Computed values

formula; symmetry; functional; result; expt.
TaCl3; C2/m; revTPSS; spin moment at the Ta site 0.00 Bohr magnetons; -
Cr2O12S3; R-3, rhombohedral; MS2; "unit-cell parameter a 8.131 Å; length of lattice vector c 22.094 Å"; a = 8.132, c = 21.943 Å (hexagonal)